Simulation summary

Sr3In(BO3)3 (R-3), at 300 K by DFT (r2SCAN) → lattice thermal conductivity within one 100 nm grain (a) 1.4 W/(m K), lattice thermal conductivity within one 100 nm grain (b) 1.4 W/(m K), lattice thermal conductivity within one 100 nm grain (c) 1.8 W/(m K)
La$_2$MnZrS$_6$ (P2$_1$/c), temperature: 600 K by DFT (r2SCAN) → lattice thermal conductivity within one 100 nm grain (a) 0.76 W/(m K), lattice thermal conductivity within one 100 nm grain (b) 0.87 W/(m K), lattice thermal conductivity within one 100 nm grain (c) 0.81 W/(m K)